According to PET-OMat-S (machine-learned potential), LuScSe4 (P4/nmm) (2 + 2 superlattice) has a formation energy of -1.36 eV/atom.

At the LDA level, Ba$_{2}$Sr$_{2}$Hg$_{3}$Ga (Pmm2, orthorhombic) (1 + 1 superlattice) (remark: doubtful: it includes the strain energy of another functional's geometry) shows a formation energy of -0.50 eV/atom.

At the OFR2 level, SrCaIr$_{2}$O$_{6}$ (Amm2, orthorhombic) (1 + 1 superlattice) (remark: doubtful: it includes the strain energy of another functional's geometry) shows a formation energy of -1.77 eV/atom.

At the MACE-MPA-0 (machine-learned potential) level, CrFeIrPt (Pmm2, orthorhombic) (1 + 1 superlattice) (remark: not the ground state) shows a formation energy of -0.17 eV/atom.

According to r²SCAN, Na$_{2}$TiAlTe$_{4}$ (P$\bar{3}$m1, trigonal) (2 + 2 superlattice) has a formation energy of -0.87 eV/atom.

At the r²SCAN level, ordered Hf$_{1.5}$Ti$_{1.5}$Al (P2$_{1}$/m, monoclinic) (2 + 2 superlattice) shows a formation energy of -0.23 eV/atom.

According to HSE06, In$_{8}$BiSb (P$\bar{3}$m1, trigonal) (1 + 1 superlattice) (remark: doubtful: it includes the strain energy of another functional's geometry) has a formation energy of 0.03 eV/atom.

According to r2SCAN-L, HfFeIr$_{2}$Co$_{2}$Ga$_{2}$ (P$\bar{4}$m2, tetragonal) (remark: doubtful: it includes the strain energy of another functional's geometry) has a formation energy of -0.44 eV/atom.